Computed values

DFT (r2SCAN) gives CaIrAl4Si2 (space group No. 123) a ΔE_f of -0.6 eV per atom.
DFT (r2SCAN) predicts that CsKGeF6 (space group P312) has a ΔE_f of -3.0 eV per atom.